First-principles data

ωB97M-V//r2SCAN+rVV10 gives the reaction SiH4(g) → SiH3* + H* (dissociative adsorption) at two atoms of one trimer (bare As and bare As) on clean InAs(111)B-2×2 (1.92 nm² cell) (remark: not checked against measurements) an adsorption energy prior to reaction, negative for binding of -0.36 eV.

DD-r2SCAN predicts that the Al(Si)–Sn(Si) complex in low quartz (silica) (total spin moment of 0 μB in the -1 charge state and 1 μB in the -2 charge state) (remark: the same atoms are lower as another defect; the pair isn't bound at some charges) has a mass-weighted displacement ΔQ between charge states -1 and -2 of 5.80 amu^½ Å and a maximum atomic displacement between charge states -1 and -2 of 0.53 angstrom.